First-principles data

Task: estimate the r2SCAN + T-matrix and Boltzmann transport result for W incorporated on the Ga sublattice in beta-Ga2O3 (octahedral Ga site, +3 charge state, free-carrier scattering neglected, defect concentration 1×10²⁰ cm⁻³) (remark: this method missed its lab check on dopants that give free carriers; the defect's scattering is probably a little low; the change in the bonds probably reaches beyond the atoms calculated; the longest shear waves are probably too slow).
Answer: mode-averaged phonon-defect scattering rate at 1 THz with only the interatomic force constants (IFCs) perturbed 15 ns⁻¹

Task: estimate the PBEsol (partly with r2SCAN force constants) + T-matrix and Boltzmann transport result for In on C's site in 3C-SiC (F-43m) (charge +2, 3 unpaired electrons, no free-carrier scattering, 1e20 defects/cm³) (remark: the same calculation in r2SCAN missed its lab check on dopants that give free carriers; the defect's scattering is probably a little low; leaves out scattering by the defect's spin or reorientation; from a small supercell, whose images affect the defect strongly).
Answer: mode-averaged phonon-defect scattering rate at 2 THz with only the interatomic force constants (IFCs) perturbed 0.30 ns⁻¹, mode-averaged phonon-defect scattering rate at 3 THz with only the interatomic force constants (IFCs) perturbed 1.8 ns⁻¹, mode-averaged phonon-defect scattering rate at 4 THz with only the interatomic force constants (IFCs) perturbed 12 ns⁻¹, mode-averaged phonon-defect scattering rate at 6 THz with only the interatomic force constants (IFCs) perturbed 86 ns⁻¹, mode-averaged phonon-defect scattering rate at 8 THz with only the interatomic force constants (IFCs) perturbed 160 ns⁻¹ and mode-averaged phonon-defect scattering rate at 12 THz with only the interatomic force constants (IFCs) perturbed 140 ns⁻¹

Task: estimate the PBEsol (partly with r2SCAN force constants) + T-matrix and Boltzmann transport result for a substitutional H atom in Ge (q = -3, H relaxed into a vacancy–H_i-like complex, phonon–electron scattering omitted, n_def = 1 × 10^20 cm^-3) (remark: the same calculation in r2SCAN missed its lab check on dopants that give free carriers; rough, as its electronic state depends on the k-points; the host's gap nearly or wholly closes in this functional; rough, as an atom is too loosely held to be harmonic; sensitive to a small gap between the defect's levels).
Answer: mode-averaged phonon-defect scattering rate at 0.5 THz with only the interatomic force constants (IFCs) perturbed 230 ns⁻¹, mode-averaged phonon-defect scattering rate at 1 THz with only the interatomic force constants (IFCs) perturbed 16 ns⁻¹, mode-averaged phonon-defect scattering rate at 1.5 THz with only the interatomic force constants (IFCs) perturbed 160 ns⁻¹, mode-averaged phonon-defect scattering rate at 2 THz with only the interatomic force constants (IFCs) perturbed 98 ns⁻¹, mode-averaged phonon-defect scattering rate at 3 THz with only the interatomic force constants (IFCs) perturbed 81 ns⁻¹ and mode-averaged phonon-defect scattering rate at 4 THz with only the interatomic force constants (IFCs) perturbed 140 ns⁻¹

Q: What does r2SCAN + T-matrix and Boltzmann transport give for Ge incorporated on the Al sublattice in AlN (N_defect = 1e20 cm^-3, charge state -1, free-carrier scattering omitted) (remark: this method missed its lab check on dopants that give free carriers; the defect's scattering is probably a little low)?
A: The mode-averaged phonon-defect scattering rate at 2 THz with only the interatomic force constants (IFCs) perturbed is 5.7 ns⁻¹, the mode-averaged phonon-defect scattering rate at 3 THz with only the interatomic force constants (IFCs) perturbed is 110 ns⁻¹, the mode-averaged phonon-defect scattering rate at 4 THz with only the interatomic force constants (IFCs) perturbed is 340 ns⁻¹, the mode-averaged phonon-defect scattering rate at 6 THz with only the interatomic force constants (IFCs) perturbed is 82 ns⁻¹, the mode-averaged phonon-defect scattering rate at 8 THz with only the interatomic force constants (IFCs) perturbed is 110 ns⁻¹ and the mode-averaged phonon-defect scattering rate at 12 THz with only the interatomic force constants (IFCs) perturbed is 120 ns⁻¹.

Q: What does r2SCAN + T-matrix and Boltzmann transport give for Zn in an interstitial position in Si (defect conc. 1E20/cm³, charge 0) (remark: this method missed its lab check)?
A: The mode-averaged phonon-defect scattering rate at 1 THz with only the interatomic force constants (IFCs) perturbed is 0.032 ns⁻¹, the mode-averaged phonon-defect scattering rate at 1.5 THz with only the interatomic force constants (IFCs) perturbed is 0.17 ns⁻¹, the mode-averaged phonon-defect scattering rate at 2 THz with only the interatomic force constants (IFCs) perturbed is 0.58 ns⁻¹, the mode-averaged phonon-defect scattering rate at 3 THz with only the interatomic force constants (IFCs) perturbed is 6.7 ns⁻¹, the mode-averaged phonon-defect scattering rate at 4 THz with only the interatomic force constants (IFCs) perturbed is 45 ns⁻¹ and the mode-averaged phonon-defect scattering rate at 6 THz with only the interatomic force constants (IFCs) perturbed is 23 ns⁻¹.

Task: estimate the PBEsol (partly with r2SCAN force constants) + T-matrix and Boltzmann transport result for W incorporated on the Zn sublattice in ZnInGaO4 (No. 160) (ordered structure, +4 charge state, defect concentration 1×10²⁰ cm⁻³, electron-phonon scattering neglected) (remark: the same calculation in r2SCAN missed its lab check on dopants that give free carriers; the defect's scattering is probably a little low; the real, disordered material conducts heat much less well).
Answer: mode-averaged phonon-defect scattering rate at 0.5 THz with only the interatomic force constants (IFCs) perturbed 0.12 ns⁻¹, mode-averaged phonon-defect scattering rate at 1 THz with only the interatomic force constants (IFCs) perturbed 1.9 ns⁻¹, mode-averaged phonon-defect scattering rate at 1.5 THz with only the interatomic force constants (IFCs) perturbed 12 ns⁻¹, mode-averaged phonon-defect scattering rate at 2 THz with only the interatomic force constants (IFCs) perturbed 110 ns⁻¹, mode-averaged phonon-defect scattering rate at 3 THz with only the interatomic force constants (IFCs) perturbed 130 ns⁻¹ and mode-averaged phonon-defect scattering rate at 4 THz with only the interatomic force constants (IFCs) perturbed 130 ns⁻¹

Q: What does PBEsol (partly with r2SCAN force constants) + T-matrix and Boltzmann transport give for Er incorporated on the Zn sublattice in ZnO (N_defect = 1e20 cm^-3, charge state +1, free-carrier scattering omitted) (remark: the same calculation in r2SCAN missed its lab check on dopants that give free carriers; the defect's scattering is probably a little low; the longest shear waves are probably too slow)?
A: The mode-averaged phonon-defect scattering rate at 0.5 THz with only the interatomic force constants (IFCs) perturbed is 0.41 ns⁻¹ and the mode-averaged phonon-defect scattering rate at 1 THz with only the interatomic force constants (IFCs) perturbed is 6.0 ns⁻¹.

Task: estimate the r2SCAN + T-matrix and Boltzmann transport result for Bi incorporated on the Mg sublattice in MgO (N_defect = 1e20 cm^-3, charge state +1, free-carrier scattering omitted) (remark: this method missed its lab check on dopants that give free carriers; the defect's scattering is probably a little low).
Answer: mode-averaged phonon-defect scattering rate at 2 THz with only the interatomic force constants (IFCs) perturbed 0.22 ns⁻¹, mode-averaged phonon-defect scattering rate at 3 THz with only the interatomic force constants (IFCs) perturbed 1.5 ns⁻¹, mode-averaged phonon-defect scattering rate at 4 THz with only the interatomic force constants (IFCs) perturbed 6.6 ns⁻¹, mode-averaged phonon-defect scattering rate at 6 THz with only the interatomic force constants (IFCs) perturbed 79 ns⁻¹, mode-averaged phonon-defect scattering rate at 8 THz with only the interatomic force constants (IFCs) perturbed 160 ns⁻¹ and mode-averaged phonon-defect scattering rate at 12 THz with only the interatomic force constants (IFCs) perturbed 210 ns⁻¹

Q: What does PBEsol (partly with r2SCAN force constants) + T-matrix and Boltzmann transport give for Mn incorporated on the Ga sublattice in GaAs (q = -1, S = 5/2, without phonon–carrier scattering, n_def = 1×10²⁰ cm⁻³) (remark: the same calculation in r2SCAN missed its lab check on dopants that give free carriers; the defect's scattering is probably a little low; leaves out scattering by the defect's spin or reorientation)?
A: The mode-averaged phonon-defect scattering rate at 0.5 THz with only the interatomic force constants (IFCs) perturbed is 0.038 ns⁻¹, the mode-averaged phonon-defect scattering rate at 1 THz with only the interatomic force constants (IFCs) perturbed is 0.90 ns⁻¹, the mode-averaged phonon-defect scattering rate at 1.5 THz with only the interatomic force constants (IFCs) perturbed is 15 ns⁻¹, the mode-averaged phonon-defect scattering rate at 2 THz with only the interatomic force constants (IFCs) perturbed is 53 ns⁻¹, the mode-averaged phonon-defect scattering rate at 3 THz with only the interatomic force constants (IFCs) perturbed is 38 ns⁻¹ and the mode-averaged phonon-defect scattering rate at 4 THz with only the interatomic force constants (IFCs) perturbed is 3.7 ns⁻¹.

Q: What does r2SCAN + T-matrix and Boltzmann transport give for O incorporated on the N sublattice in beta-Si3N4 (No. 176) (+1 charged defects on the threefold-axis N site (2c), 1×10^20 per cm³, phonon scattering by free carriers not included) (remark: this method missed its lab check on dopants that give free carriers; the defect's scattering is probably a little low; this method makes the pure crystal's conductivity far too high)?
A: The mode-averaged phonon-defect scattering rate at 2 THz with only the interatomic force constants (IFCs) perturbed is 0.020 ns⁻¹, the mode-averaged phonon-defect scattering rate at 3 THz with only the interatomic force constants (IFCs) perturbed is 0.36 ns⁻¹, the mode-averaged phonon-defect scattering rate at 4 THz with only the interatomic force constants (IFCs) perturbed is 0.31 ns⁻¹, the mode-averaged phonon-defect scattering rate at 6 THz with only the interatomic force constants (IFCs) perturbed is 3.6 ns⁻¹, the mode-averaged phonon-defect scattering rate at 8 THz with only the interatomic force constants (IFCs) perturbed is 13 ns⁻¹ and the mode-averaged phonon-defect scattering rate at 12 THz with only the interatomic force constants (IFCs) perturbed is 19 ns⁻¹.

Q: What does HSE06 (partly with r2SCAN force constants) + T-matrix and Boltzmann transport give for Ta incorporated on the B sublattice in BN (No. 216) (charge q = 0, 2S = 2, n_def = 1×10²⁰ cm⁻³) (remark: the same calculation in r2SCAN missed its lab check; leaves out scattering by the defect's spin or reorientation; the force constants are rough)?
A: The mode-averaged phonon-defect scattering rate at 3 THz with only the interatomic force constants (IFCs) perturbed is 2.1 ns⁻¹, the mode-averaged phonon-defect scattering rate at 4 THz with only the interatomic force constants (IFCs) perturbed is 10 ns⁻¹, the mode-averaged phonon-defect scattering rate at 6 THz with only the interatomic force constants (IFCs) perturbed is 460 ns⁻¹, the mode-averaged phonon-defect scattering rate at 8 THz with only the interatomic force constants (IFCs) perturbed is 260 ns⁻¹, the mode-averaged phonon-defect scattering rate at 12 THz with only the interatomic force constants (IFCs) perturbed is 130 ns⁻¹ and the mode-averaged phonon-defect scattering rate at 16 THz with only the interatomic force constants (IFCs) perturbed is 140 ns⁻¹.

Q: What does r2SCAN + T-matrix and Boltzmann transport give for H in an interstitial position in monoclinic ZrO2 (No. 14) (N_defect = 1e20 cm^-3, charge state +1, free-carrier scattering omitted) (remark: this method missed its lab check on dopants that give free carriers; the defect's scattering is probably a little low; the host's anharmonic force constants fit less well than usual)?
A: The mode-averaged phonon-defect scattering rate at 1.5 THz with only the interatomic force constants (IFCs) perturbed is 0.34 ns⁻¹, the mode-averaged phonon-defect scattering rate at 2 THz with only the interatomic force constants (IFCs) perturbed is 0.95 ns⁻¹, the mode-averaged phonon-defect scattering rate at 3 THz with only the interatomic force constants (IFCs) perturbed is 6.5 ns⁻¹, the mode-averaged phonon-defect scattering rate at 4 THz with only the interatomic force constants (IFCs) perturbed is 24 ns⁻¹, the mode-averaged phonon-defect scattering rate at 6 THz with only the interatomic force constants (IFCs) perturbed is 41 ns⁻¹ and the mode-averaged phonon-defect scattering rate at 8 THz with only the interatomic force constants (IFCs) perturbed is 57 ns⁻¹.

Q: What does r2SCAN + T-matrix and Boltzmann transport give for H in an interstitial position in α-Al2O3 (No. 167) (N_defect = 1e20 cm^-3, charge state -1, free-carrier scattering omitted) (remark: this method missed its lab check on dopants that give free carriers; the defect's scattering is probably a little low)?
A: The mode-averaged phonon-defect scattering rate at 2 THz with only the interatomic force constants (IFCs) perturbed is 0.72 ns⁻¹, the mode-averaged phonon-defect scattering rate at 3 THz with only the interatomic force constants (IFCs) perturbed is 3.8 ns⁻¹, the mode-averaged phonon-defect scattering rate at 4 THz with only the interatomic force constants (IFCs) perturbed is 12 ns⁻¹, the mode-averaged phonon-defect scattering rate at 6 THz with only the interatomic force constants (IFCs) perturbed is 110 ns⁻¹, the mode-averaged phonon-defect scattering rate at 8 THz with only the interatomic force constants (IFCs) perturbed is 120 ns⁻¹ and the mode-averaged phonon-defect scattering rate at 12 THz with only the interatomic force constants (IFCs) perturbed is 140 ns⁻¹.

Q: What does r2SCAN + T-matrix and Boltzmann transport give for Cu incorporated on the B sublattice in zinc-blende BAs (N_defect = 1e20 cm^-3, charge state -2, free-carrier scattering omitted) (remark: this method missed its lab check on dopants that give free carriers)?
A: The mode-averaged phonon-defect scattering rate at 1.5 THz with only the interatomic force constants (IFCs) perturbed is 0.19 ns⁻¹, the mode-averaged phonon-defect scattering rate at 2 THz with only the interatomic force constants (IFCs) perturbed is 0.63 ns⁻¹, the mode-averaged phonon-defect scattering rate at 3 THz with only the interatomic force constants (IFCs) perturbed is 4.8 ns⁻¹, the mode-averaged phonon-defect scattering rate at 4 THz with only the interatomic force constants (IFCs) perturbed is 54 ns⁻¹, the mode-averaged phonon-defect scattering rate at 6 THz with only the interatomic force constants (IFCs) perturbed is 56 ns⁻¹ and the mode-averaged phonon-defect scattering rate at 8 THz with only the interatomic force constants (IFCs) perturbed is 28 ns⁻¹.

Q: What does r2SCAN + T-matrix and Boltzmann transport give for H incorporated on the O sublattice in bromellite (BeO) (N_defect = 1e20 cm^-3, charge state +1, free-carrier scattering omitted) (remark: this method missed its lab check on dopants that give free carriers; the defect's scattering is probably a little low)?
A: The mode-averaged phonon-defect scattering rate at 3 THz with only the interatomic force constants (IFCs) perturbed is 0.69 ns⁻¹, the mode-averaged phonon-defect scattering rate at 4 THz with only the interatomic force constants (IFCs) perturbed is 3.8 ns⁻¹, the mode-averaged phonon-defect scattering rate at 6 THz with only the interatomic force constants (IFCs) perturbed is 42 ns⁻¹, the mode-averaged phonon-defect scattering rate at 8 THz with only the interatomic force constants (IFCs) perturbed is 50 ns⁻¹, the mode-averaged phonon-defect scattering rate at 12 THz with only the interatomic force constants (IFCs) perturbed is 81 ns⁻¹ and the mode-averaged phonon-defect scattering rate at 16 THz with only the interatomic force constants (IFCs) perturbed is 78 ns⁻¹.

Task: estimate the HSE06 (partly with r2SCAN force constants) + T-matrix and Boltzmann transport result for B in an interstitial position in C (No. 227) (N_defect = 1e20 cm^-3, charge state +1, free-carrier scattering omitted) (remark: the same calculation in r2SCAN missed its lab check on dopants that give free carriers; from a small supercell, whose images affect the defect strongly).
Answer: mode-averaged phonon-defect scattering rate at 4 THz with only the interatomic force constants (IFCs) perturbed 5.2 ns⁻¹, mode-averaged phonon-defect scattering rate at 6 THz with only the interatomic force constants (IFCs) perturbed 51 ns⁻¹, mode-averaged phonon-defect scattering rate at 8 THz with only the interatomic force constants (IFCs) perturbed 280 ns⁻¹, mode-averaged phonon-defect scattering rate at 12 THz with only the interatomic force constants (IFCs) perturbed 240 ns⁻¹, mode-averaged phonon-defect scattering rate at 16 THz with only the interatomic force constants (IFCs) perturbed 140 ns⁻¹ and mode-averaged phonon-defect scattering rate at 24 THz with only the interatomic force constants (IFCs) perturbed 110 ns⁻¹

Task: estimate the PBEsol (partly with r2SCAN force constants) + T-matrix and Boltzmann transport result for H in an interstitial position in GaN (N_defect = 1e20 cm^-3, charge state -1, free-carrier scattering omitted) (remark: the same calculation in r2SCAN missed its lab check on dopants that give free carriers; the defect's scattering is probably a little low).
Answer: mode-averaged phonon-defect scattering rate at 1 THz with only the interatomic force constants (IFCs) perturbed 0.069 ns⁻¹, mode-averaged phonon-defect scattering rate at 1.5 THz with only the interatomic force constants (IFCs) perturbed 0.35 ns⁻¹, mode-averaged phonon-defect scattering rate at 2 THz with only the interatomic force constants (IFCs) perturbed 1.1 ns⁻¹, mode-averaged phonon-defect scattering rate at 3 THz with only the interatomic force constants (IFCs) perturbed 8.8 ns⁻¹, mode-averaged phonon-defect scattering rate at 4 THz with only the interatomic force constants (IFCs) perturbed 52 ns⁻¹ and mode-averaged phonon-defect scattering rate at 6 THz with only the interatomic force constants (IFCs) perturbed 25 ns⁻¹

Q: What does HSE06 (partly with r2SCAN force constants) + T-matrix and Boltzmann transport give for Fe in an interstitial position in bixbyite In2O3 (No. 206) (q = +2, S = 4/2, without phonon–carrier scattering, n_def = 1×10²⁰ cm⁻³) (remark: the same calculation in r2SCAN missed its lab check on dopants that give free carriers; the defect's scattering is probably a little low; leaves out scattering by the defect's spin or reorientation; rough, as an atom is too loosely held to be harmonic; rough, as it relaxed to another structure than r2SCAN's; that move may be an artifact of one k-point)?
A: The mode-averaged phonon-defect scattering rate at 0.5 THz with only the interatomic force constants (IFCs) perturbed is 0.31 ns⁻¹, the mode-averaged phonon-defect scattering rate at 1 THz with only the interatomic force constants (IFCs) perturbed is 6.9 ns⁻¹, the mode-averaged phonon-defect scattering rate at 1.5 THz with only the interatomic force constants (IFCs) perturbed is 140 ns⁻¹, the mode-averaged phonon-defect scattering rate at 2 THz with only the interatomic force constants (IFCs) perturbed is 170 ns⁻¹, the mode-averaged phonon-defect scattering rate at 3 THz with only the interatomic force constants (IFCs) perturbed is 130 ns⁻¹ and the mode-averaged phonon-defect scattering rate at 4 THz with only the interatomic force constants (IFCs) perturbed is 120 ns⁻¹.

Q: What does r2SCAN + T-matrix and Boltzmann transport give for N incorporated on the O sublattice in rutile GeO2 (No. 136) (N_defect = 1e20 cm^-3, charge state -1, free-carrier scattering omitted) (remark: this method missed its lab check on dopants that give free carriers; the defect's scattering is probably a little low)?
A: The mode-averaged phonon-defect scattering rate at 1.5 THz with only the interatomic force constants (IFCs) perturbed is 0.028 ns⁻¹, the mode-averaged phonon-defect scattering rate at 2 THz with only the interatomic force constants (IFCs) perturbed is 0.089 ns⁻¹, the mode-averaged phonon-defect scattering rate at 3 THz with only the interatomic force constants (IFCs) perturbed is 0.64 ns⁻¹, the mode-averaged phonon-defect scattering rate at 4 THz with only the interatomic force constants (IFCs) perturbed is 3.8 ns⁻¹, the mode-averaged phonon-defect scattering rate at 6 THz with only the interatomic force constants (IFCs) perturbed is 24 ns⁻¹ and the mode-averaged phonon-defect scattering rate at 8 THz with only the interatomic force constants (IFCs) perturbed is 24 ns⁻¹.

Q: What does r2SCAN + T-matrix and Boltzmann transport give for H in an interstitial position in m-HfO2 (N_defect = 1e20 cm^-3, charge state -1, free-carrier scattering omitted) (remark: this method missed its lab check on dopants that give free carriers; the defect's scattering is probably a little low; the host's anharmonic force constants fit less well than usual)?
A: The mode-averaged phonon-defect scattering rate at 1.5 THz with only the interatomic force constants (IFCs) perturbed is 2.4 ns⁻¹, the mode-averaged phonon-defect scattering rate at 2 THz with only the interatomic force constants (IFCs) perturbed is 13 ns⁻¹, the mode-averaged phonon-defect scattering rate at 3 THz with only the interatomic force constants (IFCs) perturbed is 37 ns⁻¹, the mode-averaged phonon-defect scattering rate at 4 THz with only the interatomic force constants (IFCs) perturbed is 41 ns⁻¹, the mode-averaged phonon-defect scattering rate at 6 THz with only the interatomic force constants (IFCs) perturbed is 59 ns⁻¹ and the mode-averaged phonon-defect scattering rate at 8 THz with only the interatomic force constants (IFCs) perturbed is 88 ns⁻¹.

Q: What does HSE06 (partly with r2SCAN force constants) + T-matrix and Boltzmann transport give for Y incorporated on the Al sublattice in zinc-blende AlP (defect conc. 1E20/cm³, charge 0) (remark: the same calculation in r2SCAN missed its lab check; from a small supercell, whose images affect the defect strongly)?
A: The mode-averaged phonon-defect scattering rate at 1 THz with only the interatomic force constants (IFCs) perturbed is 0.39 ns⁻¹, the mode-averaged phonon-defect scattering rate at 1.5 THz with only the interatomic force constants (IFCs) perturbed is 2.7 ns⁻¹, the mode-averaged phonon-defect scattering rate at 2 THz with only the interatomic force constants (IFCs) perturbed is 16 ns⁻¹, the mode-averaged phonon-defect scattering rate at 3 THz with only the interatomic force constants (IFCs) perturbed is 210 ns⁻¹, the mode-averaged phonon-defect scattering rate at 4 THz with only the interatomic force constants (IFCs) perturbed is 100 ns⁻¹ and the mode-averaged phonon-defect scattering rate at 6 THz with only the interatomic force constants (IFCs) perturbed is 49 ns⁻¹.

Q: What does HSE06 (partly with r2SCAN force constants) + T-matrix and Boltzmann transport give for O in an interstitial position in GaP (N_defect = 1e20 cm^-3, charge state -2, free-carrier scattering omitted) (remark: the same calculation in r2SCAN missed its lab check on dopants that give free carriers; the defect's scattering is probably a little low)?
A: The mode-averaged phonon-defect scattering rate at 0.5 THz with only the interatomic force constants (IFCs) perturbed is 0.021 ns⁻¹, the mode-averaged phonon-defect scattering rate at 1 THz with only the interatomic force constants (IFCs) perturbed is 0.37 ns⁻¹, the mode-averaged phonon-defect scattering rate at 1.5 THz with only the interatomic force constants (IFCs) perturbed is 2.4 ns⁻¹, the mode-averaged phonon-defect scattering rate at 2 THz with only the interatomic force constants (IFCs) perturbed is 14 ns⁻¹ and the mode-averaged phonon-defect scattering rate at 3 THz with only the interatomic force constants (IFCs) perturbed is 90 ns⁻¹.

Task: estimate the HSE06 (partly with r2SCAN force constants) + T-matrix and Boltzmann transport result for Co incorporated on the In sublattice in InP (q = -1, S = 3/2, without phonon–carrier scattering, n_def = 1×10²⁰ cm⁻³) (remark: the same calculation in r2SCAN missed its lab check on dopants that give free carriers; the defect's scattering is probably a little low; leaves out scattering by the defect's spin or reorientation).
Answer: mode-averaged phonon-defect scattering rate at 0.5 THz with only the interatomic force constants (IFCs) perturbed 0.011 ns⁻¹, mode-averaged phonon-defect scattering rate at 1 THz with only the interatomic force constants (IFCs) perturbed 0.22 ns⁻¹, mode-averaged phonon-defect scattering rate at 1.5 THz with only the interatomic force constants (IFCs) perturbed 1.4 ns⁻¹, mode-averaged phonon-defect scattering rate at 2 THz with only the interatomic force constants (IFCs) perturbed 12 ns⁻¹ and mode-averaged phonon-defect scattering rate at 3 THz with only the interatomic force constants (IFCs) perturbed 8.0 ns⁻¹

Task: estimate the r2SCAN + T-matrix and Boltzmann transport result for B incorporated on the As sublattice in AlAs (N_defect = 1e20 cm^-3, charge state -2, free-carrier scattering omitted) (remark: this method missed its lab check on dopants that give free carriers; the defect's scattering is probably a little low).
Answer: mode-averaged phonon-defect scattering rate at 0.5 THz with only the interatomic force constants (IFCs) perturbed 0.0035 ns⁻¹, mode-averaged phonon-defect scattering rate at 1 THz with only the interatomic force constants (IFCs) perturbed 0.072 ns⁻¹, mode-averaged phonon-defect scattering rate at 1.5 THz with only the interatomic force constants (IFCs) perturbed 0.38 ns⁻¹, mode-averaged phonon-defect scattering rate at 2 THz with only the interatomic force constants (IFCs) perturbed 1.3 ns⁻¹, mode-averaged phonon-defect scattering rate at 3 THz with only the interatomic force constants (IFCs) perturbed 21 ns⁻¹ and mode-averaged phonon-defect scattering rate at 4 THz with only the interatomic force constants (IFCs) perturbed 21 ns⁻¹